Simulation summary

Within r2SCAN meta-GGA, HfCu₂K₂Te₄ in P4₂/mcm is found to have an electronic permittivity by r2SCAN of 6.01.

Within r2SCAN meta-GGA, BePtZr in Pnma is found to have a net magnetic moment of 0.0 μB/atom.

Within r2SCAN meta-GGA, the (101̄1) surface plane of Au₁₄Ba₁₃As₁₄ in P3̄ is found to have a surface energy of 0.6 J/m2.

Within r2SCAN meta-GGA, Ca3Zn2Ta2SiO12 in I41/acd is found to have a volume of 12 Å³/atom.

LiBa4B3N6 in Im-3m was studied in GGA-PBEsol, where its shear modulus equals 30 GPa and its Young's modulus equals 79 GPa.

Hf₉In₄N₆ in P6̄m2 was studied in r2SCAN meta-GGA, where its formation energy equals -1.3 eV/atom.

Within r2SCAN+rVV10, Ga₂PtCs in R3̄m is found to have a shear modulus of 21 GPa and a Young's modulus of 55 GPa.

Pb₃ZrSc₂B₄ in P6̄m2 was studied in r2SCAN meta-GGA, where its calculated band gap equals 0.0 eV.

Within r2SCAN meta-GGA, Pt₈Pa in I4/mmm is found to have a bulk modulus of 241 GPa.

Within r2SCANh, Cs7CuSn8I8O48 in P3 is found to have a volume of 18 Å³/atom.

RbCsSiTe₃ in P1̄ was studied in r2SCAN+rVV10, where its mean surface energy of the equilibrium shape equals 0.19 J/m², its share of the equilibrium shape on its main form of face equals 22 %, its flatness of the equilibrium shape equals 1.24, its elongation of the equilibrium shape equals 1.13, its sphericity of the equilibrium shape equals 0.90 and its formation energy of a 5 nm particle equals -0.748 eV per atom.

KVN2 in R3 was studied in r2SCAN meta-GGA, where its formation energy equals -0.8 eV/atom.

LiSrCuGeSe4 in I-4 was studied in HSEsol, where its calculated band gap equals 1.5 eV.

Zn₃HgBaTe₅ in P2₁3 was studied in HSE06 hybrid DFT, where its calculated band gap equals 1.4 eV.

The (211) surface plane of Al₈Fe₅ in I4̄3m was studied in r2SCAN meta-GGA, where its surface energy equals 1.7 J/m2.

The (010) surface plane of MoBa₂O₅ in Pna2₁ (against: GaAs) was studied in band alignment (HSE06, as a correction to r2SCAN+U) (remark: about 1.0 eV more on a face of like energy), where its barrier for holes from GaAs by HSE06 equals -0.55 eV and its limiting barrier from GaAs by HSE06 at the most stable face equals -0.55 eV.

Within r2SCAN meta-GGA, Zn₃Be₁₂Cu₈Ti₂Sc₄ in I4/mmm is found to have a mean energy of a set of vacancies of 1.82 eV.

AlZn₂MgCuSe₂S₃ in C222₁ was studied in HSE06 hybrid DFT, where its calculated band gap equals 2.8 eV.

TiAl₂Ac₂BaO₉ in P6₃/mmc was studied in r2SCAN meta-GGA, where its net magnetic moment equals 0.0 μB/atom.

Ti₆C₄Sb₃ in P6̄m2 was studied in r2SCAN meta-GGA, where its net magnetic moment equals 0.0 μB/atom.

Within r2SCAN meta-GGA, TiGe2O6 in C2 is found to have a bulk modulus of 24 GPa.

Cu₇Se₄ in P1̄ was studied in r2SCAN meta-GGA, where its volume equals 19 Å³/atom.

Within r2SCAN+rVV10, RhLi₄H₅ in I4/m is found to have a formation energy of -0.5 eV/atom.

TaAg₃Te₄ in P4̄3m was studied in r2SCAN meta-GGA, where its shear modulus equals 10 GPa and its Young's modulus equals 26 GPa.

Within r2SCAN meta-GGA, RuPb₂O₆ in P4₂/mnm is found to have a volume of 13 Å³/atom.

Within HSE06 hybrid DFT, YLaS₄ in P2₁ is found to have a calculated least direct gap of 1.71 eV and a calculated band gap with spin-orbit coupling of 1.05 eV.

Within r2SCAN meta-GGA, the (101) surface plane of Al₂Sr₃N₄ in Pnna is found to have a surface energy of 1.2 J/m2.

Within r2SCAN+rVV10, a neutral Cl vacancy in NaSr2NiCl3 in P4/mmm (Cl-rich) is found to have a formation energy of 4.4 eV.

Bi₃Li₄SbSe₈ in P3m1 was studied in r2SCAN+rVV10, where its density equals 5.64 g/cm³, its energy above competing phases equals 25 meV/atom and its cohesive energy equals 3.17 eV/atom.

The (111) surface of Gd2Zr2O7 in Fd-3m was studied in r2SCAN meta-GGA, where its surface energy equals 1.0 J/m2.

Within r2SCANh, PbGa₂₆GeAs₂₆ in R3m is found to have a formation energy of -0.4 eV/atom.

Within r2SCAN meta-GGA, the (010) surface plane of GaRu₃Sc₂ in Cmmm is found to have a work function of 3.9 eV.